DFT results

PBEsol ΔSCF on r2SCAN+rVV10 geometries run on bare Ru(0001) slab, surface Ru atom (bonded to 9 Ru, and to C of the adsorbate; level with the adsorbate-free surface's top heavy atom; one of 6 alike) beside reacted InMe3 (split into CH3In (on Ru) and 2 × CH3 (on Ru)), adsorbed at a surface density of 0.99 × 10¹⁴ per cm² (remark: its lab check passed, but had no case like this; other products may be lower) finished: Ru 3d5/2 BE (vs. EF, one-point calibration to experiment) = 279.80 eV, EB(Ru 3d5/2) − EB(substrate Ru 3d5/2) = -0.19 eV
r2SCAN ΔSCF on r2SCAN+rVV10 geometries run on bare (110) face of RuAl, surface Ru atom (bonded to 6 Al and 4 Ru, and to C of the adsorbate; 0.1 Å above the adsorbate-free surface's top heavy atom; one of 2 alike) beside intact adsorbed CH3, adsorbed at a surface density of 1.00 × 10¹⁴ per cm² (remark: its lab check passed, but had no case like this; its calibration, in a metal, may not carry over) finished: Ru 3d5/2 BE (vs. EF, one-point calibration to experiment) = 278.76 eV